Q: What does HSE06 give for Sc6Bi2SbS3 in C2/m (-0.8% uniaxial strain along [010])?
A: The average volume per atom is 21.4 Å^3/atom.

Task: estimate the PBEsol result for Ru7Ti in P-6m2, hexagonal.
Answer: average volume per atom 13.6 Å^3/atom